Simulation summary

Compound & System & Theory & Remark & Initial-state Ga 1s binding-energy shift (relative to its element's mean in the defect-free film) [eV] & Initial-state Ga 1s binding-energy shift (relative to the same atom without the defect) [eV] \\
\hline
amorphous InGaZnO4 & Ga atom (bonded to 5 O; 2.42 Å from the defect) at interstitial H (charge -1; as H on metal; nearest metals In at 1.7 Å, Ga at 2.4 Å, In at 2.6 Å, In at 3.1 Å and In at 3.2 Å) & r2SCAN & not checked against measurements; a learned potential made the glass; usually not the lowest form at this charge; without the cell's charged background, about 0.2 eV higher per unit of positive charge; with the core hole its sign may differ & -0.07 & -0.17 \\
amorphous Ga2O3 & Ga atom (bonded to 5 O; 3.55 Å from the defect) at interstitial H (charge -1; as H on metal; nearest metals Ga at 1.5 Å, Ga at 2.3 Å, Ga at 3.0 Å, Ga at 3.4 Å and Ga at 3.5 Å) & r2SCAN & not checked against measurements; a learned potential made the glass; usually not the lowest form at this charge; includes a lasting rearrangement of the glass; without the cell's charged background, about 0.2 eV higher per unit of positive charge; with the core hole its sign may differ & -0.11 & 0.01 \\
a-GaZnO (Ga:Zn = 1:5) & Ga atom (bonded to 4 O; 3.81 Å from the defect) at an O vacancy (charge +2; the missing O was bonded to 1 Ga and 3 Zn; nearest metals Zn at 2.1 Å, Zn at 2.2 Å, Zn at 2.3 Å, Ga at 2.4 Å and Zn at 3.5 Å) & r2SCAN & not checked against measurements; a learned potential made the glass; includes a lasting rearrangement of the glass; without the cell's charged background, about 0.2 eV higher per unit of positive charge; with the core hole its sign may differ & 0.30 & 0.82 \\
amorphous oxide with a metal composition of In:Ga:Zn = 1:3:2 & Ga atom (bonded to 4 O; 3.64 Å from the defect) at interstitial H (charge +1; as a hydroxyl; nearest metals Ga at 2.3 Å, Zn at 2.7 Å, In at 2.7 Å, Ga at 2.9 Å and In at 2.9 Å) & r2SCAN & not checked against measurements; a learned potential made the glass; without the cell's charged background, about 0.2 eV higher per unit of positive charge; with the core hole its sign may differ & -0.13 & 0.07 \\